Calculated properties

crystal	space group	system	theory	remark	result
delafossite copper gallium oxide	-	substitutional rhodium impurity at the copper site, doped with 14.3% rhodium	DFT (r2SCAN)	-	net spin moment of the cell 0.017 μB; largest spin moment on one atom 0.009 μB
LiBaBi	P4/nmm	neutral Bi vacancy, 24-atom cell	r2SCAN+rVV10	doubtful	net spin moment of the cell 0.181 μB; largest spin moment on one atom 0.020 μB
HfSe8Ti2V	-	substitutional phosphorus impurity at the selenium site (next to 1 Hf and 2 Ti) in a sheet, sublattice concentration 1/16	hybrid DFT (HSE06)	doubtful: the cells may be in different spin or electronic states, so their differences needn't come from the stated change	net spin moment of the cell 2 μB; largest spin moment on one atom 1.141 μB
ordered Sn0.0625Ge0.875Si0.0625	R3m	neutral missing germanium atom (site 9 of 14), 48-atom simulation cell	DFT (r2SCAN)	doubtful	net spin moment of the cell 0.000 μB